Formula, Symmetry, Case, measured, Method, Remark, Result
LaRu4P12, Im-3, -, -, vdW-DF-C09, -, "near-Fermi-level density of states (DOS, window half-width ≈ 0.4 eV) 0.226 states/eV per atom"
Ag2GeO3, Pmmn, "(100) surface, 6.1 Å film", -, PBE, -, ionization potential 5.32 eV
Cd2SSe (110), P4/mmm, film thickness 8.3 Å, -, PET-OMAD-S (machine-learned potential), -, specific surface energy 0.32 J/m²
NbW2MoS8, Pmm2, "As substituting for S (next to 2 Mo and 1 W), 1 in 32", -, PBE+D3(BJ), doubtful, "near-Fermi-level density of states (DOS, window half-width ≈ 0.4 eV) 0.299 states/eV per atom"
tetragonal Fe2BaAs2 (100), -, film thickness 5.9 Å, -, SevenNet-l3i5 (machine-learned potential), -, specific surface energy 0.86 J/m²
Ag, Fm-3m, -, -, LDA, -, "near-Fermi-level density of states (DOS, window half-width ≈ 0.2 eV) 0.256 states/eV per atom; average electron speed at the Fermi level 14.38 10⁵ m/s"
AgZn7, P-6m2, -, -, r2SCAN, doubtful: the cell and its end members may not have kept one structure, ΔE_mix vs. P63/mmc Zn and P63/mmc Ag -17.55 meV/atom
Na2Au2PbGe, Cm, "(010) surface, 9.3 Å film", -, PBE, -, vacuum work function 3.67 eV
Al8C3Si3, P-1, "point defect Va_Si^0 (8-fold site), 28-atom supercell, referenced to the pure elements", -, PBEsol+D3, doubtful: it includes the strain energy of another functional's geometry, ΔEf 0.44 eV
hcp Al, P63/mmc, -, "Al (phase not stated): band gap = 0 eV (a metal, no gap)", MS2, -, computed electronic band gap 0.00 eV
NiCu3 (111), Pm-3m, film thickness 4.1 Å, -, PBE, doubtful: it includes the strain energy of another functional's geometry, specific surface energy 1.86 J/m²
VTi2CN2 (11-20), P3m1, film thickness 5.9 Å, -, PBEsol, -, "near-Fermi-level density of states (DOS, window half-width ≈ 0.2 eV) 0.547 states/eV per atom"